{"compound": "α-quartz SiO₂(0001) with 9.7 × 10¹⁴ F atoms/cm²", "system": "etch step (*O)SiF3 + CF4(g) → *OCF3 + SiF4(g) (CF4 breaking the last Si-O back bond; once the site has reacted with 1 HF), 1.44 nm² cell", "method": "r²SCAN+rVV10", "interatomic distance between the newly bonded O and C atoms in the product [Å]": 1.33}